First-principles data

crystal	symmetry	functional	result
hexagonal Co$_{5}$Zn	P$\bar{6}$2m, hexagonal	DFT-r2SCAN	net magnetization 1.45 μB/atom
monoclinic Y$_{3}$Cu$_{4}$Si$_{2}$	C2/m, monoclinic	DFT-r2SCAN	interband ε$_{2}$ at 3 eV 6.4; interband ε$_{2}$ at 5 eV 8.7
monoclinic CsTbGeS$_{4}$	P2$_{1}$, monoclinic	r2SCAN+rVV10 shifted to the HSE06 gap	refractive index (589 nm, nearly ⊥ ab plane) 2.22; refractive index at 589 nm for light polarized along b 2.28; index of refraction at 8° to the a-axis for a wavelength of 589 nm 2.33
trigonal RaPdPoO$_{6}$	P312, trigonal	DFT-HSE06	computed direct band gap 3.08 eV; computed band gap in the presence of spin-orbit coupling 2.95 eV; computed minimum direct band gap with spin-orbit coupling 3.01 eV
monoclinic Sr$_{2}$GeSbAs	P2$_{1}$/m, monoclinic	r2SCAN+rVV10	ε$_{1}$ at 633 nm 12; imaginary part of the dielectric function at 633 nm 7.2
tetragonal Sc$_{2}$PdPt$_{3}$Si$_{4}$	P$\bar{4}$m2, tetragonal	DFT-r2SCAN	atomic volume 16.2 Å³ per atom
monoclinic Cm$_{3}$Re$_{2}$O$_{10}$	C2/m, monoclinic	DFT-r2SCAN	electron band mass 4.00 mₑ
YPtSi3	I4mm	DFT-r2SCAN	C$_{abs}$/V of a small sphere in water (400–700 nm) 11 μm²/μm³; C$_{abs}$/V of a small sphere in water (700–1350 nm) 4.8 μm²/μm³
tetragonal Rb$_{2}$MnV$_{2}$O$_{7}$	P4$_{2}$/mnm, tetragonal	r2SCAN+U shifted to the HSE06 gap	n$_{o}$(589 nm) 1.86; n (E ∥ c, λ = 589 nm) 1.84
triclinic C$_{14}$H$_{20}$O$_{3}$	P$\bar{1}$, triclinic	DFT-HSE06	computed bandgap 5.13 eV
C26H28Cl2CuN4Se4	P-1	r2SCAN+rVV10	net magnetization 0.00 μB/atom
SrNi5Sn3	Cmcm	DFT-r2SCAN	width of the photon-energy range with hyperbolic dispersion 0.00 eV; absorptive part ε$_{2}$ of the interband dielectric function averaged from 800 to 2500 nm 39
tetragonal Hf$_{2}$ZrZn$_{3}$	P4/mmm, tetragonal	DFT-r2SCAN	reflectivity for light of wavelength 450 nm 55 %; reflectivity for light of wavelength 550 nm 58 %; reflectivity for light of wavelength 633 nm 55 %; reflectivity for light of wavelength 650 nm 55 %
cubic ZrCoPdAl	F$\bar{4}$3m, cubic	DFT-r2SCAN	C$_{abs}$/V of a small sphere in water (400–700 nm) 13 μm²/μm³; C$_{abs}$/V of a small sphere in water (700–1350 nm) 6.0 μm²/μm³
Nb2NiRh	P4/mmm	DFT-r2SCAN	minimum niobium–nickel bond distance d$_{min}$ 2.75 Å; minimum niobium–rhodium bond distance d$_{min}$ 2.75 Å
rhombohedral LaMg$_{2}$Cu$_{2}$Sn$_{2}$	R$\bar{3}$m, rhombohedral	DFT-r2SCAN	interband ε$_{2}$ at 0.5 eV 3.6; interband ε$_{2}$ at 0.75 eV 9.4; interband ε$_{2}$ at 1 eV 18; interband ε$_{2}$ at 1.25 eV 26; interband ε$_{2}$ at 1.5 eV 25; interband ε$_{2}$ at 2 eV 12